Calculated properties

compound, symmetry, case, theory, remark, result
GaInPAs, "P3m1, no. 156", "neutral missing arsenic atom (next to 3 Ga and 1 In), 32-atom supercell", SCAN, doubtful, M_tot per cell 0.433 μB; largest single-site spin moment (m_max) 0.036 μB
BiSbSeTe2, -, "silicon substituting for antimony in a sheet, 1 out of 4", HSE06 hybrid DFT, doubtful, M_tot per cell 1 μB
MnBaO3, "P63mc, no. 186", "neutral manganese-on-barium antisite defect, 30-atom supercell", GGA-PBEsol, -, M_tot per cell 22.93 μB
CuSrBaO2Br, "R3m, no. 160", "sodium substituting for barium, 1 out of 4", GGA-PBE, doubtful, M_tot per cell 0.000 μB; largest single-site spin moment (m_max) 0.000 μB
ScLaSi2O7, "C2, no. 5", "nitrogen substituting for oxygen (site 3 of 4), with 4.76% nitrogen", GGA-PBE, -, M_tot per cell 1 μB; largest single-site spin moment (m_max) 0.532 μB
InAlSb2, P3m1, "neutral Al-on-Sb antisite (next to 1 Al and 3 In), 36-atom cell", optB88-vdW, doubtful, M_tot per cell 0.169 μB; largest single-site spin moment (m_max) 0.038 μB
Zr2GeSiO8, "I-4, no. 82", "neutral missing zirconium atom (site 2 of 2), 24-atom supercell", GGA-PBE, -, M_tot per cell 4 μB; largest single-site spin moment (m_max) 0.593 μB
VTaO5, "Pnma, no. 62", "tungsten substituting for vanadium, 1 out of 4", HSE06 hybrid DFT, doubtful, M_tot per cell 0.000 μB; largest single-site spin moment (m_max) 0.194 μB
Al3GaP4, P-43m, "neutral P vacancy, 32-atom cell", GGA-PBE, doubtful, M_tot per cell 0.925 μB
Al3GaB2N6, "Cm, no. 8", "neutral missing boron atom (site 2 of 2), 36-atom supercell", GGA-PBEsol, -, M_tot per cell 1 μB; largest single-site spin moment (m_max) 0.311 μB
hexagonal WO3, "P6/mmm, no. 191", "neutral missing tungsten atom, 24-atom supercell", DFT-LDA, "doubtful: the moment doesn't fit the electron count, so bands are partly filled on this k-mesh", M_tot per cell 2.499 μB; largest single-site spin moment (m_max) 0.341 μB
Ge3Si3N8, "C2, no. 5", "neutral missing nitrogen atom (site 3 of 4), 28-atom supercell", HSE06@PBE, doubtful, M_tot per cell 1 μB
AlGa5As6, "R3, no. 146", "neutral arsenic-on-gallium antisite defect (site 3 of 3), 48-atom supercell", PBE+D3(BJ), doubtful, M_tot per cell 0.001 μB
Al2GaIn3Sb6, "P3m1, no. 156", "neutral missing indium atom (site 1 of 3), 36-atom supercell", DFT-LDA, doubtful, M_tot per cell 0.000 μB; largest single-site spin moment (m_max) 0.000 μB
rutile MgF2, P42/mnm, "neutral F vacancy, 24-atom cell", GGA-PBE, -, M_tot per cell 1 μB; largest single-site spin moment (m_max) 0.021 μB
Al2NP, "P3m1, no. 156", "magnesium substituting for aluminum (4-fold site), 1 in every 18, with +1% equibiaxial strain parallel to (0001) in the ordered crystal's frame", GGA-PBEsol, "doubtful: the moment doesn't fit the electron count, so bands are partly filled on this k-mesh", M_tot per cell 0.614 μB; largest single-site spin moment (m_max) 0.053 μB